First-principles data

Ba$_6$N$_2$AsP [Fm-3m] by vdW-DF-cx (remark: doubtful: the cell and its end members may not have kept one structure) -> energy of mixing ΔE$_{mix}$ (reference states: Ba$_3$NAs and Ba$_3$NP, both in space group Pm-3m) 0.593 meV atom⁻¹